## CdTe (F-43m) with Al replacing 1.56% of the Cd atoms (2.3×10²⁰ cm⁻³), periodic array of neutral dopants, at the undoped r2SCAN+rVV10 lattice
r2SCAN results
remark: not checked against measurements
SOC-induced change in EF − E_CBM (undoped host, rigid-band approximation, same electron concentration): 0.012 eV

## cubic ZnS (F-43m) doped with I on 6.25% of the S sites (1.6×10²¹ cm⁻³), periodic array of neutral dopants, at the undoped r2SCAN lattice
r2SCAN results
remark: not checked against measurements
SOC-induced change in EF − E_CBM (undoped host, rigid-band approximation, same electron concentration): 0.000 eV

## SnO2 (P42/mnm) with Br on 1.04% of the O sites (5.7×10²⁰ cm⁻³), periodic array of neutral dopants, at the undoped r2SCAN lattice, site symmetry mm2
r2SCAN results
remark: not checked against measurements; another form is close in energy, and other methods may prefer it
SOC-induced change in EF − E_CBM (undoped host, rigid-band approximation, same electron concentration): -0.001 eV